First-principles data

Crystal & Symmetry & Case & Functional & Remark & Result \\
\hline
bare β-Si3N4(0001) & - & surface N atom (bonded to 2 Si, and to Ru of the adsorbate; 0.2 Å below the adsorbate-free surface's top heavy atom) beside intact adsorbed Ru(EtCp)2, coverage 0.67 per nm² & r2SCAN+rVV10 & the surface is metastable, as it has a lower form; partly dissociated, with a bond stretched by over 18% & shortest bond length N-Si 1.63 Å; longest bond length N-Si 1.75 Å; bond length N-Ru (to the adsorbate) 2.18 Å \\
wurtzite GaN & P6$_{3}$mc & P–B complex (P$_{\mathrm{N}}$–B$_{\mathrm{Ga}}$), charge +1, spin 1/2, about Cs symmetry, nucleus: Ga with 4 N at 1.93 to 2.00 Å, 4.37 Å from the atom with the most spin, mean of 2 alike & DD-PBE0 on HSE06 geometries & this charge is never the stable one & quadrupole coupling eQVzz/h of ⁶⁹Ga 12.0 MHz; net spin on the atom (in its Voronoi cell) 0.003 electrons \\
alpha-Al$_{2}$O$_{3}$ & R$\bar{3}$c & Nb on the Al site (Nb$_{\mathrm{Al}}$), charge 0, spin 1, about C3 symmetry, nucleus: O with 3 Al at 1.82 to 1.97 Å and 1 Nb at 2.04 Å, 2.04 Å from the atom with the most spin, mean of 3 alike & r2SCAN on HSE06 geometries & - & quadrupole coupling eQVzz/h of ¹⁷O 1.92 MHz; net spin on the atom (in its Voronoi cell) 0.087 electrons \\
PH$_{2}$(NiPr$_{2}$) → PH$_{2}$ + NiPr$_{2}$ (gas phase) & - & - & B2GP-PLYP-D3(BJ)//ωB97X-D3(BJ) & not checked against measurements & bond dissociation energy at 0 K 2.69 eV \\
Ga$_{2}$O$_{3}$(010) (β phase, clean surface) & - & band of the antisymmetric deformation of CH3 bonded to N (4 modes per cell) at the reacting site after the step SiMe3(NMe2) → SiMe3* + NMe2*, 1.4 nm² cell & r2SCAN+rVV10 & such values missed their lab check in r2SCAN+rVV10; the product may have lower forms & harmonic wavenumber (intensity-weighted mean) 1498 cm-1; harmonic wavenumber with D in place of H 1079 cm-1 \\
Ru2Al3 & I4/mmm & B migration by the interstitial mechanism, at the highest saddle for diffusion in three dimensions, B next to 2 Ru and 2 Al & r²SCAN & - & Bader charge of B -0.86 e; Bader volume of B 10.6 Å³ \\
normal spinel MgAl$_{2}$O$_{4}$ & - & P on the O site (P$_{\mathrm{O}}$) & HSE06 & not checked against measurements & zero phonon line (hole capture at charge -1) 3.95 eV; relaxation energy (hole capture at charge -1) 1.19 eV; mean phonon energy (hole capture at charge -1) 77 meV; lower bound on the Huang Rhys factor (hole capture at charge -1) 15.3; classical barrier to nonradiative capture (hole capture at charge -1) 1.61 eV; emission peak if radiative (hole capture at charge -1) 2.76 eV \\
BN & F$\bar{4}$3m & primary knock-on nitrogen atom, bonded to 4 B, 184-atom cell at 0 K, kicked along [0.75 0.4 1], 54° from pointing at a bonded neighbour, on a line that passes 0.9 Å from the N atom 2.4 Å ahead & r2SCAN molecular dynamics & not checked against measurements & threshold displacement energy (for any lasting damage) 31.1 eV; threshold displacement energy (for a Frenkel pair, not necessarily of the struck atom) 31.1 eV \\
aqueous-phase oxidation of Ga(OH)$_{2}$(H$_{2}$O)-PH$_{2}$ (a model cluster for GaP) with H$_{2}$O$_{2}$ at the Ga-P bond & - & no further explicit waters, etchant at 1 mol/L, multistep oxidation & DLPNO-CCSD(T)/CBS//B3LYP-D4 plus ωB97M-V/SMD solvation & this method missed its lab check; includes the metal's uptake of water; the metal may hold too few waters & Gibbs energy of the product complex relative to the separated reactants (25 °C) -360.8 kJ/mol \\
amorphous In-Ga-Zn oxide (In:Ga:Zn = 1:3:6) & - & O atom (bonded to 2 Ga and 1 Zn; 2.87 Å from the defect) (the lower in coupling of 2 such) at an O vacancy holding one H (charge +1; as H on metal; the missing O was bonded to 1 Ga and 3 Zn; nearest metals Ga at 1.8 Å, Zn at 2.0 Å, Zn at 2.3 Å, Zn at 2.8 Å and Ga at 3.4 Å) & LAK on r2SCAN geometries & such values missed their lab check; a learned potential made the glass & quadrupole coupling C_Q of ¹⁷O 4.50 MHz \\
HCN* → CN* + H* on Ir(100) & - & - & optB88-vdW//rev-vdW-DF2 & not checked against measurements & reaction energy (each species adsorbed separately) 0.03 eV \\
interstitial hydrogen close to the interface of o-HfO$_{2}$(100) with amorphous SiO$_{2}$ & - & 1.5 Å into the amorphous SiO2 from interface 2, bonded to 1 O at charge +1, bonded to 1 Hf + 1 Si at charge -1, Fermi level at the VBM of orthorhombic HfO2, against H2 molecules & HISS & one site in one model; not checked against measurements & formation energy (charge +1) -4.97 eV \\